Calculated properties

Ba<sub>3</sub>EuTi<sub>4</sub>O<sub>10</sub> (space group I4/mmm, No. 139) was studied in r2SCAN meta-GGA, where its stiffness matrix element C13 equals 72.88 GPa, its stiffness matrix element C33 equals 165.1 GPa, its stiffness matrix element C44 equals 73.17 GPa, its maximum local spin moment equals 6.795 μ_B, its ν<sub>H</sub> equals 0.248 and its longitudinal wave velocity of the polycrystalline aggregate equals 6.325 km s⁻¹. Within r2SCAN meta-GGA, Al<sub>4</sub>BP<sub>5</sub> (space group I-4m2, No. 119) is found to have a stiffness matrix element C13 of 70.61 GPa, a stiffness matrix element C33 of 177.6 GPa, a stiffness matrix element C44 of 71.89 GPa, a ν<sub>H</sub> of 0.252, an empirical Vickers hardness estimate of 8.905 GPa and a longitudinal wave velocity of the polycrystalline aggregate of 8.540 km s⁻¹. Within DFT (PBEsol), ScNiO<sub>3</sub> (space group R3c, No. 161) is found to have a stiffness matrix element C13 of 136.2 GPa, a stiffness matrix element C33 of 197.1 GPa, a stiffness matrix element C44 of 74.82 GPa, a maximum local spin moment of 0.709 μ_B, a ν<sub>H</sub> of 0.343 and a longitudinal wave velocity of the polycrystalline aggregate of 7.298 km s⁻¹. Within vdW-DF2, NiAs-type NbS (space group P63/mmc) is found to have a stiffness matrix element C13 of 106.3 GPa, a stiffness matrix element C33 of 259.6 GPa, a stiffness matrix element C44 of 128.5 GPa, a ν<sub>H</sub> of 0.262, a longitudinal wave velocity of the polycrystalline aggregate of 6.338 km s⁻¹ and a S-wave velocity of the polycrystalline material of 3.598 km s⁻¹. TaMnPd<sub>6</sub> (space group P4/mmm, No. 123) (under an applied pressure of 10 GPa) was studied in DFT (PBEsol), where its stiffness matrix element C13 equals 204.4 GPa, its stiffness matrix element C33 equals 345.6 GPa, its stiffness matrix element C44 equals 144.9 GPa, its maximum local spin moment equals 3.971 μ_B, its ν<sub>H</sub> equals 0.313 and its longitudinal wave velocity of the polycrystalline aggregate equals 5.561 km s⁻¹. Mg<sub>2</sub>ZrSiO<sub>6</sub> (space group R3, No. 146) was studied in DFT (PBEsol), where its stiffness matrix element C13 equals 123.9 GPa, its stiffness matrix element C33 equals 325.2 GPa, its stiffness matrix element C44 equals 117.3 GPa, its ν<sub>H</sub> equals 0.266, its longitudinal wave velocity of the polycrystalline aggregate equals 8.949 km s⁻¹ and its S-wave velocity of the polycrystalline material equals 5.055 km s⁻¹. B<sub>2</sub>S<sub>3</sub> (boron sulfide) (space group P3<sub>1</sub>21, No. 152) was studied in DFT (PBEsol), where its stiffness matrix element C13 equals 12.86 GPa, its stiffness matrix element C33 equals 43.81 GPa, its stiffness matrix element C44 equals 27.01 GPa, its ν<sub>H</sub> equals 0.185, its longitudinal wave velocity of the polycrystalline aggregate equals 5.217 km s⁻¹ and its S-wave velocity of the polycrystalline material equals 3.244 km s⁻¹. Within r2SCAN+rVV10, VPtSe₂Te₂ (space group P3̄m1, trigonal) (fixed TaPtSe₂Te₂ cell) is found to have a stiffness matrix element C13 of 21.08 GPa, a stiffness matrix element C33 of 10.92 GPa, a stiffness matrix element C44 of 23.24 GPa, a maximum local spin moment of 1.683 μ_B and a ν<sub>H</sub> of 0.335. Within DFT (PBEsol), ZrFe<sub>4</sub>Al<sub>8</sub> (space group I4/mmm, No. 139) (under an applied pressure of 5 GPa) is found to have a stiffness matrix element C13 of 74.26 GPa, a stiffness matrix element C33 of 346.8 GPa, a stiffness matrix element C44 of 87.71 GPa, a maximum local spin moment of 1.233 μ_B, a ν<sub>H</sub> of 0.233 and a longitudinal wave velocity of the polycrystalline aggregate of 7.801 km s⁻¹. Within r2SCAN meta-GGA, MnIr<sub>2</sub>Al<sub>4</sub> (space group R-3m, No. 166) is found to have a stiffness matrix element C13 of 85.21 GPa, a stiffness matrix element C33 of 299.0 GPa, a stiffness matrix element C44 of 73.11 GPa, a maximum local spin moment of 3.617 μ_B, a ν<sub>H</sub> of 0.283 and a longitudinal wave velocity of the polycrystalline aggregate of 5.690 km s⁻¹. CuScSe<sub>2</sub> (space group P3m1, No. 156) was studied in DFT (PBEsol), where its stiffness matrix element C13 equals 53.95 GPa, its stiffness matrix element C33 equals 127.6 GPa, its stiffness matrix element C44 equals 24.82 GPa, its ν<sub>H</sub> equals 0.330, its longitudinal wave velocity of the polycrystalline aggregate equals 4.716 km s⁻¹ and its S-wave velocity of the polycrystalline material equals 2.374 km s⁻¹. CuAl<sub>2</sub>PSe<sub>2</sub> (space group I-4m2, No. 119) was studied in DFT (PBEsol), where its stiffness matrix element C13 equals 62.91 GPa, its stiffness matrix element C33 equals 105.1 GPa, its stiffness matrix element C44 equals 42.70 GPa, its ν<sub>H</sub> equals 0.315, its longitudinal wave velocity of the polycrystalline aggregate equals 5.497 km s⁻¹ and its S-wave velocity of the polycrystalline material equals 2.860 km s⁻¹. In the lab, CoNi3 (Fm-3m) shows an ordered moment of 1.9 μB (for Co, neutron diffraction). CoNi<sub>3</sub> (space group I4/mmm, No. 139) was studied in r2SCAN meta-GGA, where its stiffness matrix element C13 equals 171.3 GPa, its stiffness matrix element C33 equals 298.9 GPa, its stiffness matrix element C44 equals 148.3 GPa, its maximum local spin moment equals 1.984 μ_B, its ν<sub>H</sub> equals 0.291 and its longitudinal wave velocity of the polycrystalline aggregate equals 6.237 km s⁻¹. Within HSE06 hybrid DFT, Y<sub>2</sub>C (diyttrium carbide) (space group R-3m, No. 166) is found to have a stiffness matrix element C13 of 25.05 GPa, a stiffness matrix element C33 of 117.6 GPa, a stiffness matrix element C44 of 18.65 GPa, a ν<sub>H</sub> of 0.274, a longitudinal wave velocity of the polycrystalline aggregate of 5.092 km s⁻¹ and a S-wave velocity of the polycrystalline material of 2.842 km s⁻¹. YZrPt2 (space group P4/mmm) was studied in DFT (PBEsol), where its stiffness matrix element C13 equals 111.3 GPa, its stiffness matrix element C33 equals 179.8 GPa, its stiffness matrix element C44 equals 34.59 GPa, its ν<sub>H</sub> equals 0.378, its longitudinal wave velocity of the polycrystalline aggregate equals 3.903 km s⁻¹ and its S-wave velocity of the polycrystalline material equals 1.730 km s⁻¹. Fe<sub>9</sub>Co<sub>2</sub>Ni (space group P4/mmm, No. 123) was studied in r2SCAN meta-GGA, where its stiffness matrix element C13 equals 139.1 GPa, its stiffness matrix element C33 equals 283.4 GPa, its stiffness matrix element C44 equals 130.5 GPa, its maximum local spin moment equals 2.955 μ_B, its orbital magnetic moment of the most magnetic element equals 0.050 μ_B and its ν<sub>H</sub> equals 0.272. Within r2SCAN meta-GGA, Sr2IrH5 (space group I4mm) is found to have a stiffness matrix element C13 of 24.27 GPa, a stiffness matrix element C33 of 96.75 GPa, a stiffness matrix element C44 of 27.62 GPa, a ν<sub>H</sub> of 0.232, a longitudinal wave velocity of the polycrystalline aggregate of 3.973 km s⁻¹ and a S-wave velocity of the polycrystalline material of 2.346 km s⁻¹. Zr<sub>4</sub>WMn<sub>5</sub> (space group P4/mmm, No. 123) (constrained to the Ti<sub>4</sub>WMn<sub>5</sub> lattice) was studied in r2SCAN meta-GGA, where its stiffness matrix element C13 equals 184.4 GPa, its stiffness matrix element C33 equals 467.8 GPa, its stiffness matrix element C44 equals 71.04 GPa, its maximum local spin moment equals 0.977 μ_B, its ν<sub>H</sub> equals 0.346 and its longitudinal wave velocity of the polycrystalline aggregate equals 6.399 km s⁻¹. CdTiCl<sub>6</sub> (space group R-3, No. 148) was studied in DFT (PBEsol), where its stiffness matrix element C13 equals 18.69 GPa, its stiffness matrix element C33 equals 57.17 GPa, its stiffness matrix element C44 equals 18.74 GPa, its median optical excitation energy equals 4.601 eV, its ν<sub>H</sub> equals 0.243 and its longitudinal wave velocity of the polycrystalline aggregate equals 3.785 km s⁻¹. Within BEEF-vdW, LaSeH (space group P-6m2, No. 187) is found to have a stiffness matrix element C13 of 30.03 GPa, a stiffness matrix element C33 of 139.4 GPa, a stiffness matrix element C44 of 41.95 GPa, a median optical excitation energy of 5.131 eV, a ν<sub>H</sub> of 0.225 and a longitudinal wave velocity of the polycrystalline aggregate of 4.670 km s⁻¹. Within r2SCAN meta-GGA, KYS<sub>2</sub> (space group P6<sub>3</sub>/mmc, No. 194) is found to have a stiffness matrix element C13 of 23.42 GPa, a stiffness matrix element C33 of 81.08 GPa, a stiffness matrix element C44 of 25.99 GPa, a ν<sub>H</sub> of 0.237, a longitudinal wave velocity of the polycrystalline aggregate of 5.307 km s⁻¹ and a S-wave velocity of the polycrystalline material of 3.114 km s⁻¹. BaLa<sub>2</sub>Co (space group R-3m, No. 166) was studied in DFT (PBEsol), where its stiffness matrix element C13 equals 9.52 GPa, its stiffness matrix element C33 equals 36.33 GPa, its stiffness matrix element C44 equals 5.80 GPa, its ν<sub>H</sub> equals 0.315, its longitudinal wave velocity of the polycrystalline aggregate equals 2.399 km s⁻¹ and its S-wave velocity of the polycrystalline material equals 1.246 km s⁻¹. Rb3NbO4 (space group I-42m) was studied in r2SCAN meta-GGA, where its stiffness matrix element C13 equals 27.96 GPa, its stiffness matrix element C33 equals 38.19 GPa, its stiffness matrix element C44 equals 9.57 GPa, its ν<sub>H</sub> equals 0.385, its longitudinal wave velocity of the polycrystalline aggregate equals 3.459 km s⁻¹ and its S-wave velocity of the polycrystalline material equals 1.494 km s⁻¹. Within rVV10+SOC, SrPb<sub>2</sub>Te<sub>3</sub> (space group P-3m1, No. 164) (constrained to the SrSn<sub>2</sub>Te<sub>3</sub> lattice) is found to have a stiffness matrix element C13 of 35.73 GPa, a stiffness matrix element C33 of 61.15 GPa, a stiffness matrix element C44 of 38.13 GPa, a ν<sub>H</sub> of 0.280, a longitudinal wave velocity of the polycrystalline aggregate of 3.260 km s⁻¹ and a S-wave velocity of the polycrystalline material of 1.801 km s⁻¹.